aluminum antimonide AlSb, C at the Sb position (CSb), charge -1, no free-carrier scattering, 1e20 defects/cm³ by r2SCAN + T-matrix and Boltzmann transport (remark: this method missed its lab check on dopants that give free carriers; the defect's scattering is probably a little low) → mean phonon-defect scattering rate (0.5 THz) 0.075 ns⁻¹, mean phonon-defect scattering rate (1 THz) 1.5 ns⁻¹, mean phonon-defect scattering rate (1.5 THz) 13 ns⁻¹, mean phonon-defect scattering rate (2 THz) 52 ns⁻¹, mean phonon-defect scattering rate (3 THz) 150 ns⁻¹